First-principles data

We ran r2SCAN on one F atom captured by the N monovacancy in C1 N1 Ti2 [I41/amd, no. 141] (F next to 6 Ti) and found that its shortest F-Ti interatomic distance is 2.30 Å and its d(F–V_N) with the vacancy at the nearest ideal N site is 0.00 Å.